Relaxed structures from a DFT study of C on O's site next to La on Hf's site in HfO2 (P21/c)

They can include metastable forms and reference structures, such as a clean host or a free molecule. Learned potentials proposed many of the starting structures, and made any amorphous part.

A periodic cell (CHf47LaO95, net moment 1 μB), relaxed in r2SCAN:
144
Lattice="-4.2421 10.3633 -5.2226 4.2421 10.3633 5.2226 11.0983 -5.1817 -5.2226" pbc="T T T"
Hf 7.802 7.631 -8.939
O 6.119 6.604 -8.13
C 5.86 3.753 -8.034
O 6.673 9.164 -7.739
O 8.493 7.078 -7.056
O 8.399 1.82 -6.996
O 3.375 6.9 -7.022
Hf 5.113 7.989 -6.76
Hf -0.025 7.972 -6.736
Hf 4.938 2.618 -6.492
La 7.277 5.212 -6.472
Hf 7.315 0.197 -6.306
Hf 2.199 5.397 -6.306
Hf 2.18 10.564 -6.277
Hf 7.324 10.593 -6.313
O 9.058 -0.826 -6.065
O 3.859 4.269 -5.995
O 9.266 4.315 -5.972
O -1.167 9.509 -6.032
O 3.914 9.492 -6.039
O 9.063 9.557 -6.043
O 5.751 1.212 -5.251
O 10.851 1.338 -5.328
O 0.612 6.515 -5.334
O 10.865 6.539 -5.311
O 5.626 6.561 -5.279
O 0.611 11.699 -5.302
O 5.736 11.7 -5.32
O 10.841 11.715 -5.317
O 1.105 9.021 -5.097
O 6.256 9.042 -5.127
O 6.085 3.69 -4.995
O 8.064 0.866 -4.404
O 2.891 6.015 -4.385
O -2.198 11.228 -4.406
O 2.915 11.195 -4.382
O 8.061 11.274 -4.398
Hf 9.805 15.564 -4.38
O 8.073 6.038 -4.299
Hf 9.778 -0.202 -4.126
Hf 4.641 4.973 -4.098
Hf 9.779 4.967 -4.106
Hf 4.647 10.113 -4.149
Hf 9.764 10.135 -4.118
Hf -0.475 10.154 -4.115
Hf 12.011 2.378 -3.699
Hf 6.869 7.522 -3.716
Hf 1.755 7.554 -3.699
Hf 11.986 7.562 -3.699
Hf 1.759 12.734 -3.683
Hf 6.812 12.695 -3.71
Hf 11.945 12.71 -3.725
Hf 6.883 2.332 -3.631
O -1.565 13.847 -3.46
O 8.567 -1.696 -3.433
O 3.484 3.448 -3.401
O 8.59 3.437 -3.409
O 3.484 8.605 -3.436
O 8.583 8.649 -3.418
O -1.748 8.708 -3.375
O 3.506 13.793 -3.437
O 8.855 13.813 -3.399
O 5.268 11.613 -2.764
O 5.294 1.233 -2.677
O 10.415 1.279 -2.715
O 0.176 6.433 -2.732
O 5.292 6.426 -2.69
O 10.426 6.454 -2.703
O 10.38 11.543 -2.666
O 0.184 11.616 -2.705
O 5.29 16.795 -2.713
O 5.785 -1.27 -2.483
O 0.698 3.941 -2.522
O 10.901 3.934 -2.499
O 0.655 9.097 -2.513
O 5.777 9.1 -2.514
O 10.92 9.079 -2.487
O 0.712 14.306 -2.493
O 5.824 14.281 -2.512
O 5.796 3.923 -2.449
O 2.513 1.736 -1.806
O 12.73 1.757 -1.784
O 2.478 6.933 -1.783
O 7.581 6.942 -1.762
O 12.739 6.927 -1.789
O 2.486 12.111 -1.774
O 7.496 12.063 -1.829
O 2.479 17.29 -1.773
O 7.613 1.72 -1.742
Hf -0.882 2.848 -1.574
Hf 4.231 2.814 -1.501
Hf 9.342 2.806 -1.52
Hf -0.863 7.959 -1.516
Hf 4.216 7.98 -1.526
Hf 9.317 7.992 -1.517
Hf -0.883 13.189 -1.521
Hf 4.213 13.169 -1.528
Hf 1.369 0.21 -1.136
Hf 1.336 5.398 -1.083
Hf 6.448 5.398 -1.075
Hf 11.508 5.419 -1.12
Hf 6.395 10.525 -1.086
Hf 1.312 10.568 -1.071
Hf 1.316 15.761 -1.081
O 13.258 4.354 -0.907
O 3.065 4.342 -0.823
O 8.189 4.337 -0.814
O 3.075 9.532 -0.846
O 8.155 9.509 -0.801
O 3.058 14.708 -0.832
O -0.174 1.394 -0.224
O 4.87 6.524 -0.101
O 9.94 6.513 -0.11
O 4.874 11.689 -0.137
O 0.279 19.415 0.034
O 5.369 3.845 0.13
O 10.506 3.837 0.118
O 0.249 3.88 0.092
O 0.375 9.018 0.139
O 5.365 9.017 0.103
O 10.465 9.006 0.118
O 0.255 14.232 0.13
O 5.346 14.199 0.099
O 2.067 6.039 0.816
O 7.164 6.017 0.848
O 12.221 6.036 0.793
O 2.068 11.224 0.826
O 7.199 11.242 0.796
O 2.054 16.413 0.836
Hf 3.817 4.99 1.085
Hf 8.905 4.967 1.092
Hf 8.892 10.116 1.119
Hf 3.786 10.154 1.073
Hf 3.8 15.333 1.072
Hf 5.997 7.55 1.529
Hf 11.102 7.567 1.538
Hf 6.013 12.74 1.509
O 2.658 8.609 1.773
O 7.719 8.611 1.803
O 2.622 13.822 1.766
O 4.428 6.446 2.517
O 4.451 11.629 2.455
O 4.948 9.12 2.688
Hf 3.366 8.004 3.685

A periodic cell (CHf47LaO95, charge -1), relaxed in r2SCAN:
144
Lattice="-4.2421 10.3633 -5.2226 4.2421 10.3633 5.2226 11.0983 -5.1817 -5.2226" pbc="T T T"
Hf 7.796 7.628 -8.945
O 6.117 6.636 -8.131
C 5.987 3.763 -8.003
O 6.669 9.171 -7.744
O 8.495 7.085 -7.063
O 8.41 1.788 -7.002
O 3.362 6.912 -7.009
Hf 5.109 7.989 -6.757
Hf -0.027 7.979 -6.738
Hf 4.968 2.685 -6.539
La 7.269 5.213 -6.491
Hf 7.305 0.193 -6.315
Hf 2.186 5.4 -6.299
Hf 2.181 10.567 -6.277
Hf 7.326 10.585 -6.316
O 9.052 -0.841 -6.059
O 9.073 9.556 -6.062
O 3.827 4.274 -5.976
O 9.258 4.29 -5.965
O -1.168 9.518 -6.04
O 3.919 9.504 -6.04
O 10.91 -3.801 -5.429
O 5.749 1.232 -5.267
O 10.85 1.333 -5.332
O 0.604 6.522 -5.332
O 10.861 6.529 -5.313
O 5.611 6.564 -5.274
O 0.612 11.7 -5.303
O 5.751 11.704 -5.325
O 10.829 11.715 -5.316
O 1.105 9.024 -5.098
O 6.255 9.033 -5.133
O 6.083 3.707 -4.992
O 8.058 0.865 -4.405
O 2.882 6.019 -4.375
O -2.2 11.224 -4.404
O 2.921 11.2 -4.383
O 8.037 11.198 -4.389
O 8.068 6.03 -4.293
Hf 9.787 15.526 -4.308
Hf 9.772 -0.204 -4.129
Hf 4.634 4.974 -4.1
Hf 9.772 4.957 -4.107
Hf -0.486 10.144 -4.116
Hf 4.665 10.131 -4.15
Hf 9.77 10.113 -4.118
Hf 12.007 2.378 -3.699
Hf 6.867 7.515 -3.719
Hf 11.984 7.549 -3.694
Hf 1.755 7.559 -3.696
Hf 1.758 12.732 -3.68
Hf 6.9 12.716 -3.706
Hf 11.871 12.749 -3.709
Hf 6.874 2.334 -3.642
O 8.879 13.69 -3.459
O -1.559 13.842 -3.472
O 8.557 -1.694 -3.431
O 3.477 3.448 -3.395
O 8.585 3.433 -3.406
O 3.487 8.616 -3.438
O 8.593 8.62 -3.424
O -1.75 8.692 -3.386
O 3.503 13.792 -3.439
O 5.291 11.623 -2.766
O 5.289 1.238 -2.682
O 10.41 1.28 -2.722
O 0.184 6.427 -2.733
O 5.289 6.426 -2.688
O 10.425 6.436 -2.699
O 10.383 11.478 -2.671
O 0.184 11.609 -2.707
O 5.282 16.8 -2.713
O 5.783 -1.262 -2.484
O 0.692 3.935 -2.514
O 10.899 3.925 -2.495
O 10.927 9.041 -2.482
O 0.65 9.094 -2.513
O 5.783 9.104 -2.518
O 0.714 14.305 -2.492
O 5.821 14.291 -2.513
O 5.791 3.923 -2.448
O 2.503 1.743 -1.797
O 12.722 1.759 -1.777
O 2.48 6.938 -1.781
O 7.575 6.94 -1.757
O 12.738 6.914 -1.781
O 2.489 12.104 -1.776
O 7.508 12.082 -1.816
O 2.479 17.296 -1.776
O 7.607 1.722 -1.746
Hf -0.884 2.835 -1.562
Hf 4.224 2.814 -1.499
Hf 9.344 2.799 -1.515
Hf -0.881 7.945 -1.53
Hf 4.222 7.984 -1.531
Hf 9.318 7.982 -1.516
Hf -0.88 13.186 -1.528
Hf 4.225 13.165 -1.537
Hf 1.349 0.209 -1.131
Hf 1.334 5.398 -1.087
Hf 6.446 5.394 -1.073
Hf 11.515 5.407 -1.108
Hf 6.406 10.541 -1.097
Hf 1.308 10.562 -1.071
Hf 1.322 15.768 -1.065
O 13.25 4.345 -0.886
O 8.187 4.333 -0.812
O 3.068 4.35 -0.825
O 3.073 9.528 -0.846
O 8.159 9.512 -0.813
O 3.062 14.705 -0.844
O 4.871 6.525 -0.1
O 9.939 6.511 -0.108
O 4.872 11.687 -0.138
O 0.282 19.417 0.003
O 5.367 3.845 0.131
O 10.504 3.838 0.12
O 0.25 3.88 0.092
O 0.377 9.016 0.142
O 5.367 9.016 0.094
O 10.459 9.005 0.119
O 0.257 14.217 0.128
O 5.338 14.197 0.101
O 2.066 6.039 0.819
O 7.163 6.013 0.85
O 12.204 6.016 0.825
O 2.068 11.214 0.825
O 7.186 11.233 0.804
O 2.042 16.382 0.836
Hf 3.818 4.992 1.091
Hf 8.91 4.96 1.095
Hf 3.79 10.149 1.069
Hf 8.893 10.129 1.106
Hf 3.773 15.335 1.071
Hf 5.999 7.552 1.527
Hf 11.097 7.567 1.542
Hf 6.007 12.744 1.512
O 2.654 8.612 1.778
O 7.724 8.613 1.794
O 2.625 13.799 1.769
O 4.428 6.449 2.518
O 4.446 11.624 2.458
O 4.948 9.121 2.674
Hf 3.362 8.009 3.69

A periodic cell (CHf47LaO95, charge -2, net moment 1 μB), relaxed in r2SCAN:
144
Lattice="-4.2421 10.3633 -5.2226 4.2421 10.3633 5.2226 11.0983 -5.1817 -5.2226" pbc="T T T"
Hf 7.812 7.599 -8.917
O 6.306 6.659 -7.801
O 6.681 9.181 -7.73
C 6.786 3.87 -7.615
O 8.518 1.694 -7.031
O 3.396 6.895 -7.036
O 8.597 6.911 -7.022
Hf 5.088 2.789 -6.731
Hf -0.02 7.993 -6.739
Hf 5.11 8.011 -6.734
Hf 7.313 0.213 -6.324
Hf 2.206 5.397 -6.311
Hf 7.335 5.466 -6.286
Hf 2.182 10.591 -6.302
Hf 7.325 10.593 -6.313
O 9.048 9.498 -6.05
O -1.132 9.555 -6.075
O 9.047 -0.861 -6.039
O 3.904 4.315 -6.022
O 9.085 4.337 -6.02
O 3.905 9.525 -6.043
O 5.744 1.312 -5.317
O 10.856 1.358 -5.336
O 0.625 6.52 -5.335
O 5.711 6.526 -5.285
O 10.874 6.524 -5.319
O 0.627 11.713 -5.327
O 5.716 11.677 -5.347
O 10.821 11.675 -5.334
O 1.135 9.023 -5.108
O 6.226 9.019 -5.119
O 6.217 3.842 -5.035
O 8.049 0.868 -4.413
O 2.92 6.038 -4.403
O -2.159 11.208 -4.395
O 2.914 11.208 -4.387
O 8.012 11.165 -4.396
O 8.061 6.044 -4.337
Hf 9.777 -0.203 -4.128
Hf 4.662 4.96 -4.129
Hf 9.777 4.953 -4.134
Hf -0.449 10.141 -4.131
Hf 4.647 10.139 -4.144
Hf 9.771 10.135 -4.131
La 9.77 15.38 -4.044
Hf 6.868 2.373 -3.697
Hf 11.996 2.377 -3.71
Hf 1.755 7.554 -3.697
Hf 6.86 7.553 -3.686
Hf 12.001 7.552 -3.692
Hf 1.766 12.746 -3.692
Hf 6.835 12.694 -3.681
Hf 11.973 12.752 -3.719
O -1.544 8.56 -3.486
O 8.602 -1.728 -3.427
O 3.487 3.446 -3.427
O 8.589 3.447 -3.425
O 3.494 8.611 -3.442
O 8.595 8.618 -3.429
O 8.507 13.641 -3.371
O -1.573 13.831 -3.431
O 3.502 13.792 -3.447
O 5.29 1.263 -2.718
O 10.402 1.285 -2.73
O 0.207 6.42 -2.721
O 5.284 6.43 -2.704
O 10.423 6.43 -2.723
O 10.409 11.526 -2.705
O 0.21 11.615 -2.72
O 5.238 11.592 -2.717
O 5.296 16.81 -2.713
O 5.781 -1.232 -2.491
O 0.699 3.924 -2.498
O 5.787 3.928 -2.472
O 10.888 3.912 -2.529
O 0.702 9.11 -2.494
O 5.793 9.101 -2.514
O 10.926 9.064 -2.495
O 0.716 14.304 -2.497
O 5.784 14.295 -2.504
O 2.511 1.746 -1.803
O 7.596 1.738 -1.78
O 12.734 1.715 -1.816
O 2.494 6.93 -1.783
O 7.569 6.938 -1.773
O 12.745 6.919 -1.798
O 7.537 12.047 -1.764
O 2.483 12.125 -1.77
O 2.488 17.308 -1.776
Hf -0.871 2.828 -1.535
Hf 4.222 2.814 -1.519
Hf 9.333 2.802 -1.527
Hf -0.899 7.994 -1.537
Hf 4.223 7.984 -1.529
Hf 9.319 7.99 -1.522
Hf -0.844 13.181 -1.51
Hf 4.226 13.17 -1.527
Hf 1.345 0.214 -1.107
Hf 1.325 5.403 -1.082
Hf 6.435 5.395 -1.08
Hf 11.529 5.4 -1.128
Hf 1.33 10.577 -1.084
Hf 6.416 10.56 -1.086
Hf 1.334 15.772 -1.072
O 13.222 4.293 -0.997
O 3.08 9.536 -0.854
O 3.061 4.338 -0.822
O 8.151 4.323 -0.825
O 8.158 9.502 -0.808
O 3.077 14.706 -0.848
O -0.091 1.469 -0.172
O 4.862 6.52 -0.108
O 9.836 6.528 -0.14
O 4.863 11.698 -0.111
O 0.382 19.305 -0.042
O 5.358 3.849 0.121
O 10.451 3.829 0.091
O 0.266 3.913 0.129
O 0.284 9.034 0.109
O 5.362 9.006 0.093
O 10.471 9.033 0.107
O 0.265 14.208 0.118
O 5.366 14.203 0.106
O 12.061 6.083 0.733
O 2.067 6.034 0.814
O 7.146 6.006 0.845
O 2.064 11.197 0.831
O 7.156 11.196 0.84
O 2.069 16.345 0.814
Hf 3.808 4.987 1.087
Hf 8.911 4.972 1.076
Hf 3.798 10.144 1.075
Hf 8.895 10.157 1.086
Hf 3.794 15.331 1.077
Hf 6.01 7.56 1.52
Hf 11.076 7.59 1.525
Hf 6.006 12.735 1.521
O 2.661 8.579 1.721
O 7.749 8.606 1.779
O 2.645 13.791 1.764
O 4.446 6.44 2.5
O 4.441 11.616 2.479
O 4.946 9.127 2.659
Hf 3.371 8 3.67
